Simulation summary

Ru atom dissolved interstitially in amorphous Ta2O5, charge +1, Fermi level at mid-gap, mean over cells' lowest sites / r2SCAN (remark: not checked against measurements; a learned potential made the glass) / solution energy (against bulk Ru) 1.76 eV / solution energy (against a free Ru atom) -4.51 eV
hafnium nitride (space group Fm-3m, #225), substitutional lithium impurity at the hafnium site (Li(Hf)) / r2SCAN (remark: not checked against measurements) / solution energy (against bulk Li and bulk Hf) 0.05 eV